{"compound": "gaseous AlH3(NCMe)⁺", "system": "doublet, cation of: (acetonitrile)trihydridoaluminium", "method": "ωB97X-D3(BJ)", "largest H–Al–N bond angle [degrees]": 115}